adsorbate-free β-Si₃N₄(0001), C atom (bonded to 3 H and N; one of 6 alike) of intact adsorbed HfCp(NMe2)3, at a coverage of 0.67/nm²; PBEsol ΔSCF on r2SCAN+rVV10 geometries (remark: not checked against measurements; the surface is metastable, as it has a lower form; partly dissociated, with a bond stretched by over 18%; at best metastable, as a reacted form is lower); ΔBE(C 1s) vs. C bonded to 3 H and 1 N in HfCp(NMe2)3(g) 0.42 eV
amorphous HfO₂ bearing 6.7 OH groups per square nanometer, C atom (in a molecule with no bond to the surface; bonded to 2 C; one of 2 alike) of intact adsorbed 3-hexyne, at a coverage of 0.84/nm²; HSE06 ΔSCF on r2SCAN+rVV10 geometries (remark: not checked against measurements; one small patch, and a learned potential made the glass); core-level C 1s binding-energy shift (relative to C bonded to 2 C in gaseous hexyne) -0.66 eV
clean (001)-oriented C54 TiSi₂ surface, C atom (bonded to 3 H and B) of intact adsorbed BMe3, at a coverage of 0.64/nm²; RPBE ΔSCF on r2SCAN+rVV10 geometries (remark: not checked against measurements; the thin slab distorts; the surface is metastable, as it has a lower form; a bond of the surface opens); core-level C 1s binding-energy shift (relative to C bonded to 3 H and B in gaseous BMe3, after adding the adsorbate-free surface's work function) -2.17 eV
hydroxylated monoclinic ZrO2(-111), with 4.5 bridging OH per nm², C atom (bonded to H and 2 C; one of 2 alike) of intact adsorbed pyrrole, coverage 0.75 per nm²; PBEsol ΔSCF on r2SCAN+rVV10 geometries (remark: not checked against measurements); core-level C 1s binding-energy shift (relative to C bonded to H and 2 C in gaseous pyrrole) -0.82 eV
amorphous SiO2 with 4.1 OH per nm², C atom (in C12H28HfO4; bonded to H, O and 2 C; C-O 1.48 Å, C-C 1.51 Å) of reacted Hf(OiPr)4 (split into C9H21HfO3 (on O) and C3H7O (on Si)), coverage 0.34 per nm²; r2SCAN ΔSCF on r2SCAN+rVV10 geometries (remark: not checked against measurements; one small patch, and a learned potential made the glass; the surface is metastable, as it has a lower form; other products may be lower); core-level C 1s binding-energy shift (relative to C bonded to H, O and 2 C in gaseous Hf(OiPr)4) 0.37 eV; initial-state part of the C 1s shift (relative to C bonded to H, O and 2 C in gaseous Hf(OiPr)4) 0.95 eV; final-state (screening) part of the C 1s shift (relative to C bonded to H, O and 2 C in gaseous Hf(OiPr)4) -0.58 eV
bare Si(100), with buckled dimers (p(2×2)), C atom (in C6H18N3Ti; bonded to 3 H and N; C-N 1.44 Å; one of 5 alike) of the adsorbed product of the step Ti(NMe2)4 → Ti(NMe2)3* + NMe2*, coverage 0.85 per nm²; r2SCAN ΔSCF on r2SCAN+rVV10 geometries (remark: not checked against measurements; the product may have lower forms); C 1s core-level shift referenced to C with 3 H neighbours and one N neighbour in Ti(NMe2)4 vapour, averaged over 8 such atoms 0.23 eV; initial-state part of the C 1s shift (relative to C bonded to 3 H and N in gaseous Ti(NMe2)4, a mean over 8 such atoms) 1.84 eV; final-state (screening) part of the C 1s shift (relative to C bonded to 3 H and N in gaseous Ti(NMe2)4, a mean over 8 such atoms) -1.61 eV
hydroxylated (010) surface of β-Ga₂O₃ with OH densities of 5.8 nm⁻² (terminal) and 5.8 nm⁻² (bridging), C atom (in C9H21O3Ti; bonded to H, O and 2 C; C-O 1.41 Å, C-C 1.52 Å) of the adsorbed product of the step O-H* + Ti(OiPr)4 → O-Ti(OiPr)3* + iPrOH, at a coverage of 0.73/nm²; r2SCAN ΔSCF on r2SCAN+rVV10 geometries (remark: not checked against measurements; the product may have lower forms); core-level C 1s binding-energy shift (relative to C bonded to H, O and 2 C in gaseous Ti(OiPr)4) 0.22 eV; initial-state part of the C 1s shift (relative to C bonded to H, O and 2 C in gaseous Ti(OiPr)4) 1.07 eV; final-state (screening) part of the C 1s shift (relative to C bonded to H, O and 2 C in gaseous Ti(OiPr)4) -0.85 eV
Ir(111) surface with a 1/4 ML (2×2) oxygen overlayer in fcc hollow sites, C atom (bonded to 3 H and Si; one of 3 alike) of intact adsorbed SiMe3(OMe), at a coverage of 0.98/nm²; PBEsol ΔSCF on r2SCAN+rVV10 geometries (remark: not checked against measurements; a bond of the surface opens; the hole is probably overscreened in this small cell); core-level C 1s binding-energy shift (relative to C bonded to 3 H and Si in gaseous SiMe3(OMe), after adding the adsorbate-free surface's work function) 0.28 eV